Compound & Symmetry & observed & Method & Formation energy [eV/atom] \\
\hline
K2WO4 & C2/m & formation enthalpy -1510.3 kJ/mol & vdW-DF-cx & -2.27 \\